{"formula": "TaPu3Rb3Se8", "sg": "R-3m", "xc": "r²SCAN+rVV10", "volume [Å³ per atom]": 32.1}
{"formula": "Rb2NpPuSe4", "sg": "P2/m", "xc": "r²SCAN+rVV10", "volume [Å³ per atom]": 31.9}
{"formula": "CsAgNpCl6", "sg": "Imma", "xc": "r²SCAN+U", "volume [Å³ per atom]": 35.9}
{"formula": "K2SHI", "sg": "P21/m", "xc": "r²SCAN+rVV10", "volume [Å³ per atom]": 30.5}
{"formula": "PuNiAcS4", "sg": "P-1", "xc": "DFT (r2SCAN)", "volume [Å³ per atom]": 22.3}
{"formula": "Sn4Zn2Au", "sg": "R-3m", "xc": "DFT (r2SCAN)", "volume [Å³ per atom]": 23.5}
{"formula": "TiNbSe4", "sg": "P2/m", "xc": "r²SCAN+rVV10", "volume [Å³ per atom]": 22.1}
{"formula": "MgBa5", "sg": "Cmmm", "xc": "DFT (r2SCAN)", "volume [Å³ per atom]": 56.2}